DFT results

Calculations on intermetallic Ca₄Rh [I4₁/amd, no. 141] with r2SCAN yield a mean Bader charge (Ca) of 0.95 e and a mean Bader charge (Rh) of -3.38 e.
With r2SCAN, we obtain for HfZr2Ni4Sb4 [I-42m] a mean Bader charge (Hf) of 1.62 e, a mean Bader charge (Zr) of 1.56 e, a mean Bader charge (Ni) of -0.73 e and a mean Bader charge (Sb) of -0.46 e.
With r2SCAN, we obtain for intermetallic Sr₃Au₈Sn₃ [Pnnm, no. 58] a mean Bader charge (Sr) of 1.45 e, a mean Bader charge (Au) of -0.69 e and a mean Bader charge (Sn) of 0.39 e.
With r2SCAN, we obtain for intermetallic Zr₅GaBi₃ [P6₃/mcm, no. 193] a mean Bader charge (Zr) of 1.09 e, a mean Bader charge (Ga) of -1.25 e and a mean Bader charge (Bi) of -1.41 e.
With r2SCAN+rVV10, we obtain for Fr2KScCl6 [Fm-3m] a mean Bader charge (Fr) of 0.90 e, a mean Bader charge (K) of 0.84 e, a mean Bader charge (Sc) of 2.02 e and a mean Bader charge (Cl) of -0.78 e.
With r2SCAN+rVV10, we obtain for the strontium uranium hafnium sulfide SrUHfS₆ [P3̄1c, no. 163] a mean Bader charge (Sr) of 1.60 e, a mean Bader charge (U) of 2.20 e, a mean Bader charge (Hf) of 2.25 e and a mean Bader charge (S) of -1.01 e.
Calculations on the actinium rhodium silicide Ac₂RhSi₃ [Fmmm, no. 69] with r2SCAN yield a mean Bader charge (Ac) of 1.67 e, a mean Bader charge (Rh) of -1.26 e and a mean Bader charge (Si) of -0.69 e.
With r2SCAN, we obtain for the strontium iridium silicide Sr₂IrSi [Amm2, no. 38] a mean Bader charge (Sr) of 1.31 e, a mean Bader charge (Ir) of -2.46 e and a mean Bader charge (Si) of -0.16 e.
Calculations on Zr2TiSn [P4/mmm] with r2SCAN yield a mean Bader charge (Zr) of 0.59 e, a mean Bader charge (Ti) of 0.52 e and a mean Bader charge (Sn) of -1.70 e.
With r2SCAN, we obtain for Bi₆F₂O₁₄P₂Zn [C2/c, no. 15] a mean Bader charge (Bi) of 1.98 e, a mean Bader charge (Zn) of 1.39 e, a mean Bader charge (P) of 3.86 e, a mean Bader charge (O) of -1.37 e and a mean Bader charge (F) of -0.86 e.
With r2SCAN, we obtain for intermetallic LaScIn₂ [P4/mmm, no. 123] a mean Bader charge (La) of 1.11 e, a mean Bader charge (Sc) of 1.37 e and a mean Bader charge (In) of -1.24 e.
With r2SCAN, we obtain for ZrCu4 [I4/m] a mean Bader charge (Zr) of 1.55 e and a mean Bader charge (Cu) of -0.39 e.